Calculated properties

| formula | space group | case | theory | remark | result |
|---|---|---|---|---|---|
| CaZnO2 | Pmmn | - | PBEsol | doubtful | harmonic mean of the directional hole effective masses 0.852 mₑ |
| Ge3Si3N8 | C2 | on the lattice of Sn3Si3N8 | TASK | doubtful | harmonic mean of the directional hole effective masses 1.467 mₑ |
| RbMg4PAs2 | P4/mmm | - | PBEsol | - | harmonic mean of the directional hole effective masses 0.696 mₑ; isotropic shear modulus μ (Hill approximation) 17.25 GPa; Hill-averaged Young's modulus 43.25 GPa; elastic tensor component C11 85.11 GPa; elastic tensor component C12 14.66 GPa |
| C18H12N2Se2 | C2 | - | r2SCAN+D3(BJ) | - | harmonic mean of the directional hole effective masses 2.300 mₑ |
| ZnPbSn2O6 | R3 | - | PBEsol | - | harmonic mean of the directional hole effective masses 1.740 mₑ |
| BaInCuS3 | Cmcm | - | PBEsol | doubtful | harmonic mean of the directional hole effective masses 0.746 mₑ |
| C16H12N8Se2 | P-1 | - | r2SCAN+D3(BJ) | doubtful | harmonic mean of the directional hole effective masses 4.036 mₑ |
| Ag2TiS3 | Cmc21 | - | r2SCAN | - | harmonic mean of the directional hole effective masses 0.700 mₑ |
| Cu2ZnSiS2Se2 | P1 | - | r2SCAN | - | harmonic mean of the directional hole effective masses 0.559 mₑ |
| Mg3HgS4 | P-43m | - | r2SCAN-L | - | harmonic mean of the directional hole effective masses 0.606 mₑ |
| GaAl4PAs4 | R3m | +2.25% shear strain between [1-100] and [11-20] | r2SCAN | - | harmonic mean of the directional hole effective masses 0.261 mₑ; strain-induced change in total energy 1.804 meV per atom; shearing stress (τ) 1.153 GPa |
| SrTiIrGa | F-43m | - | PBEsol | - | harmonic mean of the directional hole effective masses 0.393 mₑ |